Li4(BH4)(NH2)3 [I213], holes; r2SCAN with spin–orbit coupling (remark: The holes are so heavy that they may hop rather than move in bands, which the calculation assumes); Seebeck coefficient (1e+18 cm⁻³ doping, 900 K): 857 uV/K; Seebeck coefficient (1e+19 cm⁻³ doping, 900 K): 658 uV/K; Seebeck coefficient (1e+20 cm⁻³ doping, 900 K): 460 uV/K; Seebeck coefficient (1e+21 cm⁻³ doping, 900 K): 262 uV/K
Mg4P6ON12 [I-43m], free holes; r2SCAN with spin–orbit coupling; Seebeck coefficient (1e+18 cm⁻³ doping, 900 K): 857 uV/K; Seebeck coefficient (1e+19 cm⁻³ doping, 900 K): 659 uV/K; Seebeck coefficient (1e+20 cm⁻³ doping, 900 K): 460 uV/K; Seebeck coefficient (1e+21 cm⁻³ doping, 900 K): 260 uV/K